Computed values

uncovered (111) face of palladium, surface Pd atom (bonded to 9 Pd, and to Si of the adsorbate; 0.1 Å above the adsorbate-free surface's top heavy atom) beside reacted SiHMe3 (split into C3H9Si (on Pd) and H (on Pd)), at a coverage of 0.95/nm² by r2SCAN on r2SCAN+rVV10 geometries (remark: other products may be lower) -> Bader charge of Pd (ground state) -0.46 e, Bader charge of Pd (with the core hole, counting its charge) -0.21 e
CMo2 [#60], interstitial Pd diffusion, a < c < b by r2SCAN meta-GGA -> Bader charge of Pd (in the lowest state) -0.59 e, magnetic moment of Pd (in the lowest state) 0 μB, relaxation volume (in the lowest state) 17.3 Å³, shortest Pd-Mo distance (in the lowest state) 2.32 Å, shortest Pd-C distance (in the lowest state) 2.33 Å
Pt [Fm-3m], Pd on Pt's site at the top of the slip by 1/6[11-2] on (111) by r2SCAN meta-GGA -> Bader charge of Pd (on the site nearest the fault plane) 0.16 e, distance from Pd to its nearest atom (on the site nearest the fault plane) 2.786 Å, Bader charge of Pd (far from the fault) 0.17 e, distance from Pd to its nearest atom (far from the fault) 2.784 Å, relaxation volume (far from the fault) -0.5 Å³
Ir [#225], brittle cleavage along a (111) sheet of Pd solutes occupying Ir lattice sites, Γ_Pd = 3.91 nm⁻² (1 per 4 primitive 2D cells), cell charge q = 0, cleavage between atomic planes spaced by 2.22 Å, pre-cleavage state with Pd in the host by r2SCAN meta-GGA -> Bader charge of Pd 0.07 e, shortest Pd-Ir distance 2.718 Å, expansion normal to the sheet 0.03 Å